DFT results

Task: estimate the r²SCAN result for Al on Si's site next to interstitial F in alpha-quartz SiO2 in P3221 (in its lowest form at each charge) (remark: the supercell may bias an open shell's anisotropy; not checked against measurements).
Answer: ∂E^f/∂ε_biax, (001) plane, tensile ε > 0, q = -1, E_F = VBM -152 meV/%, minimum ∂E_form/∂ε over orientations, uniaxial tension along [100] with lateral relaxation, charge state -1, Fermi level at E_v -81 meV/% and upper limit over orientations of the formation energy vs. tensile strain slope, uniaxial stress along [100], charge -1, Fermi energy at the valence band edge -45 meV/%